Computed values

formula; case; functional; remark; molecular adsorption energy (negative if bound) [eV]
a-HfO₂ (6.7 OH/nm²); "(cyclopentadienyl)trimethoxohafnium adsorbed on a full inhibitor layer of (dimethylamino)trimethylsilane (bound by SiMe3(NMe2) + H* → SiC3H9* + C2H7N; 2.5 per nm²), 1.19 nm² cell"; ωB97M-V//r2SCAN+rVV10; "not checked against measurements; one patch of a glass that a learned potential made"; -1.02